Calculated properties

compound  system  method  remark  energy of the segregated solute minus that of the solute on a substitutional site in bulk W [eV]
S solute atom at the [1-10]-axis Σ3 symmetric tilt CSL boundary on the (111) plane of bcc W  most favorable interstitial site, 1 solute per 0.70 nm² of boundary  r2SCAN meta-GGA  this method missed its lab check  -3.17